Computed values

## LaY$_{2}$Lu$_{3}$O$_{9}$ [Cm, no. 8], neutral native La interstitial ($\mathrm{La_{i}}$), pure-element reservoirs, 30-atom supercell
optB88-vdW results
remark: doubtful: it includes the strain energy of another functional's geometry
formation energy: 7.09 eV

## Ti$_{2}$Ge [P$\bar{6}$2m, no. 189], (10$\bar{1}$0)-oriented surface, t$_{film}$ = 17.9 Å
LDA results
electronic density of states near the Fermi level (within about 0.2 eV): 0.919 states/eV per atom

## Au$_{5}$In [P2/m, no. 10], (110)-oriented surface, t$_{film}$ = 5.7 Å
HSE06 results
remark: doubtful: the cells may differ in a second way, such as a distortion that only some of them made, so their differences needn't come from the stated change
electronic density of states near the Fermi level (within about 0.2 eV): 0.235 states/eV per atom

## PdNi3GeSi [P3m1], Pt substituting for Pd, 1 in 6
r2SCAN results
electronic density of states near the Fermi level (within about 0.4 eV): 0.483 states/eV per atom

## YRhAl$_{4}$Ge$_{2}$ [R$\bar{3}$m, no. 166], (11$\bar{2}$0)-oriented surface, t$_{film}$ = 4.1 Å
HSEsol results
remark: doubtful: it includes the strain energy of another functional's geometry
γ$_{surf}$: 1.32 J/m^2

## TaWO$_{4}$, (100) film, ~8 Å thick ({001} of the parent tetragonal lattice), outermost Ta replaced by Ru
PBEsol results
maximum atom-resolved spin moment: 0.098 μ_B

## Ag$_{4}$SiSe$_{4}$ [Cm, no. 8], (010)-oriented surface, t$_{film}$ = 4.4 Å
r2SCAN results
average distance from each atom to its closest neighbor: 2.418 Å
extent of the slab's atomic coordinates along the surface normal: 3.792 Å
minimum interatomic distance: 2.260 Å

## Ti$_{2}$Nb$_{2}$Mo$_{2}$CoCu [P$\bar{4}$m2, no. 115]
HISS results
magnetic moment: 0.15 μB/atom

## VSn$_{2}$S$_{6}$ [R$\bar{3}$, no. 148], sheet, 1L nanosheet
rVV10 results
electronic density of states near the Fermi level (within about 0.2 eV): 0.346 states/eV per atom

## W6Si3C2N [P2]
PBEsol results
E$_{f}$: -0.01 eV per atom

## Zn$_{3}$In [Cmcm, no. 63], (001)-oriented surface, t$_{film}$ = 8.4 Å
HSE12 results
computed energy band gap: 0.00 eV

## Y$_{2}$IrGa$_{3}$ [P6$_{3}$/mmc, no. 194], Si at the Ga position ($\mathrm{Si_{Ga}}$), sublattice concentration 1/18
HSE06 results
remark: doubtful: it includes the strain energy of another functional's geometry
substitutional energy: 0.42 eV

## ordered Ga$_{0.4}$Al$_{0.6}$N [C2/m, no. 12], (100)-oriented surface, t$_{film}$ = 9.8 Å
HSEsol results
E$_{vac}$ − E$_{CBM}$: 2.36 eV

## Ru$_{3}$Pt$_{5}$ [P4/mmm, no. 123]
PBEsol results
electronic density of states near the Fermi level (within about 0.2 eV): 1.288 states/eV per atom
Voigt–Reuss–Hill shear modulus: 139.4 GPa
Young's modulus (Voigt–Reuss–Hill average): 363.3 GPa
C$_{11}$: 509.4 GPa
C$_{12}$: 190.7 GPa
C$_{13}$: 232.3 GPa

## Sc$_{4}$Co [I4/m, no. 87], (101)-oriented surface, t$_{film}$ = 5.9 Å
LDA results
remark: doubtful: it includes the strain energy of another functional's geometry
γ$_{surf}$: 1.27 J/m^2

## In$_{2}$Ga$_{3}$As$_{3}$Sb$_{2}$ [Imm2, no. 44], (100)-oriented surface, t$_{film}$ = 6.3 Å
HLE16 results
ionization potential: 5.96 eV

## Sc4RhGa3 [P4/mmm], (110) surface, 4.7 Å film
r2SCAN results
electronic density of states near the Fermi level (within about 0.2 eV): 0.990 states/eV per atom

## BaSr$_{3}$Au$_{8}$Al$_{4}$Sn$_{4}$ [I4mm, no. 107]
SOGGA11 results
mixing enthalpy with respect to P4/nmm BaAu$_{2}$AlSn and P4/nmm SrAu$_{2}$AlSn: -0.333 meV per atom

## LaRhGa [P4/nmm], Pb substituting for Ga, 1 in 8
OFR2 results
remark: doubtful: it includes the strain energy of another functional's geometry
substitutional energy: 0.68 eV

## LaYCo2 [Amm2]
r2SCAN results
electronic density of states near the Fermi level (within about 0.2 eV): 0.867 states/eV per atom
average Fermi velocity: 1.920 10⁵ m/s

## akimotoite (MgSiO3) [R-3], Re substituting for Mg, 1 in 14
HSE06 results
remark: doubtful: differences from other cells or methods may come from unequal k-meshes, smearings or other settings
maximum atom-resolved spin moment: 0.609 μ_B

## LiGaSSe [Cc, no. 9]
HSE06 results
computed energy band gap: 3.59 eV

## Y$_{7}$Co$_{2}$Te$_{2}$ [Imm2, no. 44]
MACE-MPA-0 (machine-learned potential) results
incompressibility: 60 GPa

## Cd$_{4}$HgS$_{4}$Se [Cm, no. 8], (010)-oriented surface, t$_{film}$ = 6.2 Å
r2SCAN+rVV10 results
ionization potential: 5.96 eV

## CdSiN$_{2}$ [I$\bar{4}$2d, no. 122], (110)-oriented surface, t$_{film}$ = 6.7 Å
PBEsol results
γ$_{surf}$: 1.93 J/m^2

## RbBeI$_{3}$ [C2/m, no. 12], (001)-oriented surface, t$_{film}$ = 6.0 Å
HSE06 results
computed E$_{g}$^dir: 5.096 eV

## Y$_{4}$PdCu$_{2}$Zn [R$\bar{3}$m, no. 166]
SevenNet-l3i5 (machine-learned potential) results
remark: without LO-TO splitting
highest optical phonon frequency at Γ: 160 1/cm

## HfZrCSb [P63mc], neutral C interstitial, 32-atom cell
BLYP results
electronic density of states near the Fermi level (within about 0.4 eV): 0.454 states/eV per atom

## CaCuBi [P$\bar{6}$2m, no. 189], (10$\bar{1}$0)-oriented surface, t$_{film}$ = 6.2 Å
PBEsol results
remark: doubtful
E$_{vac}$ − E$_{F}$: 2.85 eV

## LaRu$_{2}$GeSi [I4mm, no. 107], (100)-oriented surface, t$_{film}$ = 4.2 Å
HSE12 results
E$_{vac}$ − E$_{F}$: 4.04 eV

## ScInSe2 [R-3m], (11-20) surface, 3.9 Å film
TASK results
E$_{vac}$ − E$_{CBM}$: 2.91 eV

## Na$_{2}$AcBiSe$_{4}$ [P2/m, no. 10], neutral Na vacancy defect ($\mathrm{Vac_{Na}}$) (site 2 of 2), pure-element reservoirs, 32-atom supercell
PBEsol results
formation energy: 2.82 eV